Calculated properties

Compound & System & Method & Remark & net Rh GPC at 300 °C [atoms/nm²] \\
\hline
AB-type thermal ALD of Rh on Rh(100) (A = [RhCl(PF3)2]2, B = O2) & doses: 10 Pa for 2 s then 100 Pa for 10 s, with 5 s purges & a mean-field microkinetic model on RPBE//rev-vdW-DF2 (worse than guessing on published processes) & this model missed its lab check; saturation is unsure, as dense layers rebuild the surface; self-limited growth & 0.72 \\